| Compound | Symmetry | Case | Functional | Result | experiment |
|---|---|---|---|---|---|
| SrMg6In2 | #123 | - | hybrid DFT (HSE06) | density of electronic states g(E) within roughly 0.4 eV on either side of the Fermi level 0.355 states/eV per atom; Γ-point frequency of the computational cell's topmost phonon branch 238.7 cm^-1 | - |
| W2Co3Al | #65 | - | DFT (PBEsol) | formation energy per atom -0.12 eV per atom | - |
| Nb3VO10 | #6 | - | HSE06+D3(BJ) | atomic volume 13.2 Å³/atom | - |
| GeSi4C | #44 | - | DFT (r2SCAN) | formation energy per atom 0.29 eV per atom | - |
| MgZnTh2N4 | Pmm2 | - | DFT (r2SCAN) | electron effective mass m* 0.30 m_e | - |
| RuZn2Ga | #194 | - | PET-OMat-S (machine-learned potential) | B_0 109 GPa | - |
| AlGeTe | R-3m | - | rev-vdW-DF2 | formation energy per atom -0.29 eV per atom | - |
| CsTlBa2Br6 | #146 | - | DFT (r2SCAN) | ε(0) 7.3 | - |
| LaNi2Ga2 | #139 | - | DFT (PBEsol) | formation energy per atom -0.54 eV per atom | - |
| cubic dicalcium stannide | - | uniaxially strained by -1% along [001] | hybrid DFT (HSE06) | calculated band gap 1.02 eV | unstrained Ca2Sn (Pnma): band gap 0.9 eV (298 K, from conductivity slope or optical absorption edge, not stated which) |
| KLaSSe | #160 | - | hybrid DFT (HSE06) | calculated band gap 3.19 eV | - |
| WP2 | C2/m | +3% uniaxial strain along [100], other dimensions held | DFT (LDA) | density of electronic states g(E) within roughly 0.2 eV on either side of the Fermi level 0.322 states/eV per atom | - |